Simulation summary

Q: What does PET-OMAD-S+D3(BJ) (machine-learned potential) give for substitutional Se on the S site (2-fold site) in orthorhombic SbAsS3 (space group Pnma) (substituted fraction x = 1/24)?
A: The energy of substitution is 0.34 eV.